Computed values

[PET-OMat-S (machine-learned potential)] TaCrAlC (space group P63mc) (remark: without LO-TO splitting): top optical phonon = 643 cm⁻¹
[DFT (PBEsol)] Al2BP2As (space group I-4m2) (remark: without LO-TO splitting): top optical phonon = 629 cm⁻¹
[DFT (PBEsol)] AgPSe (space group Pnma) (remark: without LO-TO splitting): top optical phonon = 424 cm⁻¹
[PET-MAD-S 1.6 (machine-learned potential)] Ti2GaC (space group R-3m) (remark: without LO-TO splitting): top optical phonon = 627 cm⁻¹
[DFT (PBEsol)] Sc5PS4 (space group Immm) (remark: without LO-TO splitting): top optical phonon = 367 cm⁻¹
[PET-MAD-S 1.6 (machine-learned potential)] InTiF5 (space group Imm2) (remark: without LO-TO splitting): top optical phonon = 595 cm⁻¹
[DFT (PBEsol)] BaO4 (space group C2/c) (remark: without LO-TO splitting): top optical phonon = 1214 cm⁻¹
[PET-OMat-S (machine-learned potential)] Nb3WMo2 (space group Cm) (remark: without LO-TO splitting): top optical phonon = 245 cm⁻¹
[DFT (PBEsol)] TiPtCuAl (space group F-43m) (remark: without LO-TO splitting): top optical phonon = 287 cm⁻¹
[DFT (PBEsol)] Ru2Co3 (space group C2/m) (remark: without LO-TO splitting): top optical phonon = 262 cm⁻¹
[DFT (PBEsol)] Cr4SnS8 (space group F-43m) (remark: without LO-TO splitting): top optical phonon = 352 cm⁻¹
[DFT (PBEsol)] TaNb2W2Mo (space group Amm2) (remark: without LO-TO splitting): top optical phonon = 268 cm⁻¹
[PET-OMat-S (machine-learned potential)] ordered PbS0.75Se0.25 (space group Pmmn) (remark: without LO-TO splitting): top optical phonon = 216 cm⁻¹
[DFT (PBEsol)] ordered Pt3Ge1.5Si0.5 (space group Amm2) (remark: without LO-TO splitting): top optical phonon = 347 cm⁻¹
[SevenNet-l3i5 (machine-learned potential)] Cu2PSe4 (space group I-42m) (remark: without LO-TO splitting): top optical phonon = 368 cm⁻¹
[DFT (PBEsol)] MgCoZn12 (space group C2/m) (remark: without LO-TO splitting): top optical phonon = 311 cm⁻¹
[DFT (PBEsol)] FeZn2 (space group Cmcm) (remark: without LO-TO splitting): top optical phonon = 273 cm⁻¹
[EAM (force field)] Fe2Co3Ni2 (space group C2/m) (remark: without LO-TO splitting): top optical phonon = 289 cm⁻¹
[DFT (PBEsol)] ordered In0.5Ga1.5NSb (space group R3m) (remark: without LO-TO splitting): top optical phonon = 594 cm⁻¹
[MACE-MPA-0 (machine-learned potential)] LaPdAgSn2 (space group P4/nmm) (remark: without LO-TO splitting): top optical phonon = 185 cm⁻¹
[DFT (PBEsol)] CsRb4Br5 (space group Immm) (remark: without LO-TO splitting): top optical phonon = 104 cm⁻¹
[DFT (PBEsol)] Ta8Ni (space group I4/mmm) (remark: without LO-TO splitting): top optical phonon = 176 cm⁻¹
[PET-OMat-S (machine-learned potential)] CsVS2 (space group C2/c) (remark: without LO-TO splitting): top optical phonon = 440 cm⁻¹
[PET-MAD-S 1.6 (machine-learned potential)] Ru2IrCuAl2 (space group P4/mmm) (remark: without LO-TO splitting): top optical phonon = 387 cm⁻¹
[DFT (PBEsol)] Sc4Au2AgGa (space group R-3m) (remark: without LO-TO splitting): top optical phonon = 215 cm⁻¹
[PET-OMAD-S (machine-learned potential)] Ti4VGe3 (space group I4/mcm) (remark: without LO-TO splitting): top optical phonon = 337 cm⁻¹
[MACE-MPA-0 (machine-learned potential)] SrAuBi2 (space group P4/nmm) (remark: without LO-TO splitting): top optical phonon = 117 cm⁻¹
[PET-OMat-S (machine-learned potential)] CoAg2Cu3 (space group P-3m1) (remark: without LO-TO splitting): top optical phonon = 251 cm⁻¹
[PET-MAD-S 1.6 (machine-learned potential)] SrAuGa2Sn (space group Imm2) (remark: without LO-TO splitting): top optical phonon = 204 cm⁻¹
[DFT (PBEsol)] BeCdSn2As4 (space group I-4) (remark: without LO-TO splitting): top optical phonon = 489 cm⁻¹
[EAM (force field)] PtNi3Al6 (space group P3m1) (remark: without LO-TO splitting): top optical phonon = 340 cm⁻¹
[MACE-MPA-0 (machine-learned potential)] Ta5Mn4Rh (space group P4/mmm) (remark: without LO-TO splitting): top optical phonon = 255 cm⁻¹